First-principles data

We ran harmonic transition-state theory on optB88-vdW//rev-vdW-DF2 on the reaction Hf(CH3O)(MeCp)2(NH)* + H* → Hf(MeCp)2(NH)* + CH3OH* on Hf/N-terminated HfN(100) (remark: the same calculation in rev-vdW-DF2 missed its lab check on barriers; an adsorbate's ring lies on the surface, and has nearly left its metal; a much lower path may exist; only an estimate, as no saddle converged) and found that its 300 °C reverse rate constant per site at unit coverages, log10(k/s⁻¹) is -2.8.

We ran r2SCAN+rVV10 on rev-vdW-DF2 geometries on an ordered monolayer of the phosphonic acid C12H27O3P (R-PO(OH)2 → RPO3H* + H*, R = dodecyl, H* on a surface anion) on adsorbate-free hexagonal-phase La₂O₃(0001) (remark: this kind of calculation missed its lab check; at one density or more, protons moved, so the layer isn't quite the equation's product; at one density or more, includes a rearrangement of the surface) and found that its energetically most favorable coverage on a per-molecule basis (out of 2.99, 3.74 and 4.99) is 2.99 molecules/nm².